First-principles data

Compound & Case & Method & Center-to-ligand d$_{min}$(In–C) [Å] & Longest In–C distance from the central atom to a ligand [Å] & Smallest Cp-In-Cp angle [degrees] & Largest Cp-In-Cp angle [degrees] \\
\hline
gaseous InCp3⁺ & doublet, cation of: tris(cyclopentadienyl)indium & ωB97X-D3(BJ) & 2.146 & 3.709 & 104 & 144 \\